Relaxed structures from a DFT study of a vacancy of N next to interstitial H in BN (F-43m)

They can include metastable forms, forms that only their symmetry keeps from distorting, and reference structures, such as a clean host or a free molecule. Many lattices were held, and may come from another functional. Learned potentials proposed many of the starting structures, and made any amorphous part.

A supercell with the defect (108 B, 1 H and 107 N atoms, charge +1, net moment 1 μB), relaxed in HSE06:
216
Lattice="0 10.8294 0 -10.8294 0 0 0 0 10.8294" pbc="T T T"
B -1.808 1.798 0.006
B -7.22 7.221 -0.001
B -9.031 9.021 0.006
H -9.645 1.188 0.621
N -6.317 0.906 0.899
N -2.708 0.9 0.904
N -8.095 2.734 0.887
N -4.51 2.708 0.902
N -0.886 2.687 0.903
N -9.923 4.512 0.899
N -6.307 4.522 0.9
N -2.704 4.51 0.903
N -8.121 6.319 0.902
N -4.51 6.319 0.902
N -0.902 6.316 0.902
N -9.929 8.121 0.904
N -6.319 8.125 0.903
N -2.712 8.117 0.903
N -8.142 9.943 0.903
N -4.514 9.928 0.902
N -0.912 9.917 0.909
B -5.414 0.002 1.802
B -7.217 1.812 1.787
B -3.615 1.806 1.805
B -9.017 3.613 1.787
B -5.413 3.612 1.802
B -1.815 3.62 1.814
B -10.827 5.415 1.802
B -7.217 5.416 1.802
B -3.611 5.416 1.806
B -9.023 7.214 1.805
B -5.414 7.218 1.806
B -1.807 7.215 1.805
B -7.209 9.014 1.814
B -3.614 9.023 1.805
B -0.003 9.008 1.807
B -1.82 10.827 1.807
B -0.121 1.884 1.925
B -8.946 10.708 1.925
N -8.143 0.901 2.69
N -4.514 0.902 2.706
N -0.911 0.896 2.716
N -9.928 2.687 2.691
N -6.321 2.705 2.703
N -2.709 2.707 2.709
N -8.125 4.509 2.703
N -4.512 4.512 2.707
N -0.902 4.511 2.707
N -9.927 6.316 2.706
N -6.317 6.317 2.707
N -2.707 6.316 2.707
N -8.122 8.12 2.709
N -4.513 8.122 2.707
N -0.903 8.12 2.708
N -9.933 9.917 2.717
N -6.318 9.927 2.707
N -2.709 9.926 2.708
B -3.614 -0.001 3.611
B -9.031 1.798 3.613
B -5.416 1.806 3.607
B -1.826 1.812 3.631
B -7.221 3.609 3.606
B -3.615 3.613 3.613
B -0.009 3.62 3.62
B -9.023 5.413 3.607
B -5.415 5.414 3.61
B -1.808 5.417 3.613
B -7.216 7.215 3.613
B -3.611 7.219 3.611
B -0.001 7.215 3.612
B -9.017 9.003 3.631
B -5.412 9.021 3.613
B -1.807 9.022 3.612
B -7.21 10.82 3.619
B -0.002 10.826 3.625
N -9.929 0.9 4.513
N -6.319 0.902 4.509
N -2.712 0.901 4.516
N -8.126 2.703 4.505
N -4.513 2.707 4.511
N -0.904 2.707 4.514
N -9.927 4.51 4.509
N -6.318 4.511 4.509
N -2.708 4.512 4.512
N -8.122 6.316 4.511
N -4.512 6.317 4.512
N -0.903 6.316 4.512
N -9.928 8.117 4.517
N -6.317 8.122 4.512
N -2.707 8.122 4.512
N -8.122 9.925 4.514
N -4.513 9.926 4.512
N -0.903 9.926 4.513
B -9.023 -0.001 5.42
B -1.807 -0.001 5.419
B -7.22 1.806 5.413
B -3.613 1.807 5.418
B -0.001 1.806 5.42
B -9.024 3.609 5.413
B -5.414 3.611 5.412
B -1.808 3.613 5.419
B -7.218 5.415 5.412
B -3.611 5.415 5.415
B -0.001 5.416 5.416
B -9.023 7.216 5.418
B -5.414 7.218 5.415
B -1.806 7.219 5.415
B -7.216 9.021 5.419
B -3.611 9.023 5.415
B -0.001 9.022 5.419
B -5.414 10.828 5.415
N -8.121 0.903 6.315
N -4.511 0.902 6.315
N -0.902 0.902 6.318
N -9.926 2.708 6.315
N -6.315 2.708 6.311
N -2.706 2.707 6.318
N -8.121 4.514 6.311
N -4.511 4.513 6.316
N -0.902 4.512 6.317
N -9.927 6.319 6.315
N -6.317 6.318 6.316
N -2.707 6.317 6.317
N -8.122 8.123 6.318
N -4.512 8.122 6.317
N -0.903 8.122 6.318
N -9.927 9.928 6.318
N -6.317 9.927 6.317
N -2.707 9.926 6.318
B -10.827 0.002 7.219
B -7.217 0.002 7.218
B -9.019 1.81 7.215
B -5.409 1.807 7.214
B -1.802 1.806 7.221
B -10.827 3.612 7.218
B -7.214 3.615 7.212
B -3.608 3.611 7.219
B -9.022 5.42 7.214
B -5.413 5.417 7.217
B -1.805 5.414 7.22
B -7.218 7.222 7.219
B -3.611 7.218 7.219
B -0.001 7.218 7.218
B -9.023 9.027 7.221
B -5.415 9.024 7.22
B -1.808 9.021 7.217
B -3.611 10.828 7.218
N -9.923 0.906 8.122
N -6.308 0.905 8.112
N -2.704 0.902 8.124
N -8.114 2.715 8.111
N -4.507 2.708 8.12
N -0.898 2.705 8.125
N -9.924 4.522 8.112
N -6.313 4.516 8.118
N -2.704 4.511 8.123
N -8.121 6.322 8.12
N -4.511 6.318 8.121
N -0.902 6.317 8.122
N -9.927 8.125 8.124
N -6.318 8.125 8.123
N -2.708 8.122 8.122
N -8.124 9.931 8.125
N -4.512 9.927 8.122
N -0.902 9.927 8.123
B -9.017 0.017 9.022
B -5.413 0.002 9.022
B -10.812 1.812 9.022
B -7.199 1.815 9.003
B -3.608 1.806 9.024
B -9.015 3.631 9.003
B -5.407 3.615 9.019
B -1.801 3.609 9.025
B -10.827 5.416 9.021
B -7.214 5.422 9.019
B -3.608 5.415 9.023
B -9.024 7.221 9.024
B -5.414 7.222 9.023
B -1.808 7.215 9.021
B -7.221 9.028 9.025
B -3.615 9.021 9.021
B -0.009 9.014 9.014
B -1.815 10.82 9.014
N -8.096 0.918 9.901
N -4.51 0.903 9.926
N -0.886 0.901 9.947
N -9.911 2.734 9.9
N -6.306 2.715 9.919
N -2.7 2.703 9.931
N -8.114 4.523 9.919
N -4.507 4.514 9.926
N -0.898 4.509 9.929
N -9.926 6.319 9.926
N -6.315 6.322 9.926
N -2.706 6.316 9.927
N -8.126 8.129 9.931
N -4.513 8.123 9.927
N -0.904 8.12 9.927
N -9.928 9.943 9.947
N -6.321 9.931 9.929
N -2.709 9.925 9.927
B -8.94 1.89 10.745
B -7.217 0.017 10.822
B -3.615 -0.001 10.828
B -5.411 1.81 10.824
B -10.812 3.613 10.822
B -7.198 3.631 10.819
B -3.608 3.609 10.828
B -9.019 5.419 10.824
B -5.409 5.42 10.827
B -1.802 5.413 10.828
B -3.613 7.216 10.827
B -0.001 7.214 10.828
B -5.416 9.027 10.828
B -1.826 9.003 10.822
B -0.12 10.709 10.751
